Pd2Au4In5Sn3 (P1) by DFT-PBEsol => crystallographic density D_x 10.44 g/cm3, mean NN distance 2.724 Å, a-axis lattice constant 7.000 Å, unit-cell edge length b 7.078 Å, c-axis lattice parameter 7.721 Å, average distance between Sn and its 5 nearest neighbours 2.793 Å